Simulation summary

- Si28B6P4O75 model of BPSG with three B and two P for every 14 Si, reaction P=O + H2O → P(OH)-OH of one molecule with one P=O bond, at one 1.46 Å bond picked for a low transition state, with the attacked P bonded to 4 O, and the double bond's O to 1 P, in the product: r2SCAN+rVV10 (remark: the glass is a bond-switching model; other bonds change too) attacked-P Bader charge 3.74 e, atoms-in-molecules (AIM) charge of the double bond's oxygen -1.44 e, Bader charge of the oxygen from the molecule -1.44 e, partial charge (Bader) on the transferred H 0.69 e